LaYTa2O8 [P2]; PBE0@PBE; computed Eg: 6.57 eV
CuSnO₂ [#99], ultrathin sheet, 2-layer; PBE+D3 (remark: doubtful); density of states within about 0.2 eV of the Fermi energy: 0.324 states/eV per atom
HfSTe [#156]; LDA; density of states within about 0.2 eV of the Fermi energy: 0.245 states/eV per atom
InGaNAs [#160]; PBE; cell length a: 3.811 Å; length of lattice vector c: 18.77 Å
(110)-oriented Fe₂Co₃Ga surface [#123], 8.0 Å thick film; PBEsol; work function: 4.90 eV
TaMoS₂Te₂ [#156], sulfur-site phosphorus (P_S) (next to 3 Mo), sublattice concentration 1/8; PBE+D3(BJ) (remark: doubtful: the cells may differ in a second way, such as a distortion that only some of them made, so their differences needn't come from the stated change); cell length a: 3.404 Å; length of lattice vector c: 12.69 Å; change in cell volume per atom: 0.057 %
ditantalum pentoxide [#65], oxygen-site nitrogen (N_O) (site 1 of 3), sublattice concentration 1/20; LDA; cell length a: 3.818 Å; unit-cell parameter b: 12.95 Å; length of lattice vector c: 3.841 Å; average distance from the dopant site to its 2 nearest neighbors: 1.980 Å; change in cell volume per atom: -0.397 %
K₂H₄PN [#6]; r²SCAN; electron band mass: 0.45 m0
(110)-oriented ordered PbS₀.₅Se₀.₅ surface [#99], 12.3 Å thick film; PET-OMAD-S (machine-learned potential); surface energy σ: 0.20 J/m^2
Cd₃Zn₂S₃Se₂ [#160]; PBE+U; reciprocal of the direction-averaged inverse hole effective mass: 0.376 m0
NbW4 [Fmmm], (010) surface, 9.0 Å film; MACE-MPA-0 (machine-learned potential); surface energy σ: 3.07 J/m^2
alpha-quartz GeO2 [P3221], (0001) surface, 7.5 Å film; PBE+D3(BJ) (remark: doubtful: it includes the strain energy of another functional's geometry); surface energy σ: 1.14 J/m^2
NbMoSe₄ [#8], neutral niobium vacancy (V_Nb), 36-atom supercell, elemental reference states; PBE+D3(BJ); ΔEf: 5.27 eV
LiNbO3-type TiMnO₃, neutral manganese vacancy (V_Mn), 40-atom supercell; PBEsol; mean radial displacement of the defect's first coordination shell (positive outward): 0.142 Å; maximum displacement of a host atom from its unrelaxed position: 0.214 Å
(112̄0)-oriented VMoN₂ surface [#187], 6.9 Å thick film; PET-OMAD-S (machine-learned potential); surface energy σ: 2.58 J/m^2
Au₂Hg₆SO₃ [#25]; PBE+D3(BJ); ρ: 11.28 g/cc; average nearest-neighbor distance ⟨dNN⟩: 2.247 Å; cell length a: 6.563 Å; unit-cell parameter b: 7.731 Å; length of lattice vector c: 4.867 Å; mean bond length at the O site for 2-fold coordination: 2.070 Å